Calculated properties

An In atom (bonded to 5 O; 3.89 Å from the defect) at an O vacancy (charge 0; the missing O was bonded to 2 In and 1 Ga; nearest metals Ga at 1.6 Å, In at 1.9 Å, In at 2.6 Å, In at 3.5 Å and In at 3.7 Å) in amorphous In-Ga-Zn oxide (In:Ga:Zn = 3:1:1) was studied in DFT-r2SCAN (remark: not checked against measurements; a learned potential made the glass; it may ionize in a larger cell; with the core hole its sign may differ), where its initial-state ΔBE(In 1s) vs. the In mean in the defect-free film equals -0.23 eV and its In 1s binding energy shift without final-state effects, relative to the same atom in the absence of the defect equals -0.04 eV. An In atom (bonded to 4 O; to 6 O without the defect; 2.64 Å from the defect) at an O vacancy holding two H (charge 0; as two H on metals; the missing O was bonded to 4 In; nearest metals In at 2.3 Å, In at 2.6 Å, In at 2.6 Å, In at 2.8 Å and Zn at 3.0 Å) in indium zinc oxide (amorphous, 1 In per 2 Zn) was studied in DFT-r2SCAN (remark: not checked against measurements; a learned potential made the glass; with the core hole its sign may differ), where its initial-state ΔBE(In 1s) vs. the In mean in the defect-free film equals 0.29 eV and its In 1s binding energy shift without final-state effects, relative to the same atom in the absence of the defect equals 0.26 eV. Within DFT-r2SCAN, an In atom (bonded to 5 O; 3.84 Å from the defect) at an O vacancy holding one H (charge -1; as H on metal; the missing O was bonded to 1 In and 2 Ga; nearest metals Ga at 1.5 Å, Zn at 1.6 Å, Zn at 2.3 Å, Ga at 2.5 Å and Ga at 3.0 Å) in amorphous InGaZnO4 (remark: not checked against measurements; a learned potential made the glass; metals trap two of the electrons, and in HSE06 such forms are almost never as stable as charge +1; without the cell's charged background, about 0.2 eV higher per unit of positive charge; with the core hole its sign may differ) is found to have an initial-state ΔBE(In 1s) vs. the In mean in the defect-free film of 0.40 eV and an In 1s binding energy shift without final-state effects, relative to the same atom in the absence of the defect of -0.11 eV. Within DFT-r2SCAN, an In atom (neighbours O at 2.05, 2.16, 2.23, 2.28, 2.29, 2.33 and 2.56 Å; nearest metal Ga at 3.03 Å) in indium gallium oxide (amorphous, 1 In per 2 Ga) (sample 1, generated by quenching, no defect introduced) (remark: not checked against measurements; a learned potential made the glass) is found to have an initial-state ΔBE(In 1s) vs. the In mean in the defect-free film of -0.13 eV. Within DFT-r2SCAN, an In atom (neighbours O at 2.07, 2.07, 2.13, 2.18 and 2.20 Å; nearest metal Zn at 3.08 Å) in a-InGaZnO (In:Ga:Zn = 2:1:2) (sample 4, generated by quenching, no defect introduced) (remark: not checked against measurements; a learned potential made the glass) is found to have an initial-state ΔBE(In 1s) vs. the In mean in the defect-free film of 0.21 eV. Within DFT-r2SCAN, an In atom (bonded to 5 O and 1 H; to 6 O without the defect; 2.25 Å from the defect) at an O vacancy holding two H (charge +2; as one H on metal and a hydroxyl; the missing O was bonded to 3 In; nearest metals In at 1.8 Å, In at 2.2 Å, In at 2.3 Å, In at 3.7 Å and In at 3.7 Å) in amorphous In-Ga oxide (In:Ga = 3:1) (remark: not checked against measurements; a learned potential made the glass; without the cell's charged background, about 0.2 eV higher per unit of positive charge; with the core hole its sign may differ) is found to have an initial-state ΔBE(In 1s) vs. the In mean in the defect-free film of 0.20 eV and an In 1s binding energy shift without final-state effects, relative to the same atom in the absence of the defect of 0.68 eV. Within DFT-r2SCAN, an In atom (with a share of the trapped electrons; neighbours O at 2.09, 2.18, 2.32, 2.57 and 2.61 Å; nearest metal Zn at 2.78 Å; 1.91 Å from the defect) at an O vacancy (charge 0; the missing O was bonded to 1 In and 2 Zn; nearest metals Zn at 1.6 Å, Zn at 1.7 Å, In at 1.9 Å, Zn at 3.0 Å and Zn at 3.0 Å) in a-InGaZnO (In:Ga:Zn = 1:3:6) (remark: not checked against measurements; a learned potential made the glass; with the core hole its sign may differ) is found to have an initial-state ΔBE(In 1s) vs. the In mean in the defect-free film of 0.48 eV and an In 1s binding energy shift without final-state effects, relative to the same atom in the absence of the defect of 0.37 eV. An In atom (bonded to 6 O; 3.49 Å from the defect) at interstitial H (charge +1; as a hydroxyl; nearest metals Zn at 2.5 Å, In at 2.5 Å, Zn at 2.7 Å, In at 2.8 Å and Ga at 3.5 Å) in amorphous In-Ga-Zn oxide (In:Ga:Zn = 3:1:2) was studied in DFT-r2SCAN (remark: not checked against measurements; a learned potential made the glass; includes a lasting rearrangement of the glass; without the cell's charged background, about 0.2 eV higher per unit of positive charge; with the core hole its sign may differ), where its initial-state ΔBE(In 1s) vs. the In mean in the defect-free film equals -0.37 eV and its In 1s binding energy shift without final-state effects, relative to the same atom in the absence of the defect equals 0.11 eV. An In atom (bonded to 6 O; 3.63 Å from the defect) at an O vacancy (charge +2; the missing O was bonded to 3 In and 1 Zn; nearest metals Zn at 2.5 Å, In at 2.6 Å, In at 2.7 Å, In at 2.7 Å and In at 3.0 Å) in indium zinc oxide (amorphous, 5 In per 1 Zn) was studied in DFT-r2SCAN (remark: not checked against measurements; a learned potential made the glass; without the cell's charged background, about 0.2 eV higher per unit of positive charge; with the core hole its sign may differ), where its initial-state ΔBE(In 1s) vs. the In mean in the defect-free film equals 0.56 eV and its In 1s binding energy shift without final-state effects, relative to the same atom in the absence of the defect equals 0.28 eV. Within DFT-r2SCAN, an In atom (bonded to 5 O; 3.95 Å from the defect) at interstitial H (charge -1; as a hydroxyl; nearest metals Zn at 2.5 Å, Zn at 2.6 Å, Zn at 2.7 Å, In at 2.8 Å and Zn at 3.0 Å) in indium zinc oxide (amorphous, 1 In per 1 Zn) (remark: not checked against measurements; a learned potential made the glass; it may ionize in a larger cell; metals trap two of the electrons, and in HSE06 such forms are almost never as stable as charge +1; includes a lasting rearrangement of the glass; without the cell's charged background, about 0.2 eV higher per unit of positive charge; with the core hole its sign may differ) is found to have an initial-state ΔBE(In 1s) vs. the In mean in the defect-free film of 0.20 eV and an In 1s binding energy shift without final-state effects, relative to the same atom in the absence of the defect of 0.09 eV. An In atom (bonded to 6 O; 2.73 Å from the defect) at interstitial H (charge -1; as H on metal; nearest metals In at 1.8 Å, In at 2.7 Å, In at 2.7 Å, In at 3.1 Å and In at 3.1 Å) in a-InGaZnO (In:Ga:Zn = 10:1:1) was studied in DFT-r2SCAN (remark: not checked against measurements; a learned potential made the glass; usually not the lowest form at this charge; without the cell's charged background, about 0.2 eV higher per unit of positive charge; with the core hole its sign may differ), where its initial-state ΔBE(In 1s) vs. the In mean in the defect-free film equals -0.08 eV and its In 1s binding energy shift without final-state effects, relative to the same atom in the absence of the defect equals 0.09 eV. An In atom (bonded to 6 O; 2.74 Å from the defect) (the lower in shift of 2 such) at interstitial H (charge -1; as a hydroxyl; nearest metals Zn at 2.4 Å, Ga at 2.5 Å, In at 2.7 Å, In at 2.7 Å and In at 2.7 Å) in a-InGaZnO (In:Ga:Zn = 2:1:3) was studied in DFT-r2SCAN (remark: not checked against measurements; a learned potential made the glass; metals trap two of the electrons, and in HSE06 such forms are almost never as stable as charge +1; includes a lasting rearrangement of the glass; without the cell's charged background, about 0.2 eV higher per unit of positive charge; with the core hole its sign may differ), where its initial-state ΔBE(In 1s) vs. the In mean in the defect-free film equals 0.03 eV and its In 1s binding energy shift without final-state effects, relative to the same atom in the absence of the defect equals -0.07 eV.